Computed values

At the DFT-r2SCAN level, H impurity at the bcc Mo Σ5 (310)[001] symmetric tilt GB (solute in interstitial positions, 3.19 per nm² of boundary area) shows a shortest H-Mo distance of 1.99 Å, a Bader charge of the H solute of -0.45 e and an expansion normal to the boundary, relative to the clean one of 0.03 Å.
According to DFT-r2SCAN, H(i) diffusion in orthorhombic C1 Mo2 (space group Pbcn) (highest TS for [001] diffusion, H coordination: 3 Mo + 1 C) has a shortest H-Mo distance of 1.74 Å, a shortest H-C distance of 2.24 Å, a distance of H from the nearest ideal Mo site of 1.57 Å and a length of H's hop of 1.78 Å.